Simulation summary

crystal, space group, case, functional, remark, result
tungsten carbide, "P-6m2, No. 187", "V_W–S complex, sulfur with 2 C in its first coordination shell", DFT-r2SCAN, not checked against measurements, binding energy of interstitial sulfur to the vacancy excluding ZPE (positive for attraction) 5.48 eV; interstitial S–vacancy binding energy including zero-point energy (positive = attractive) 5.51 eV
tantalum, "P42/mnm, No. 136", "S–vacancy complex, lowest-energy Ta site, S coordinated by 8 Ta", PBEsol on rescaled r2SCAN geometries, not checked against measurements; includes the vacancy's move to another kind of site, "binding energy of interstitial sulfur to the vacancy excluding ZPE (positive for attraction) 3.22 eV; energy released when the vacancy captures an interstitial S atom (positive if exothermic, with r²SCAN zero-point correction) 3.25 eV"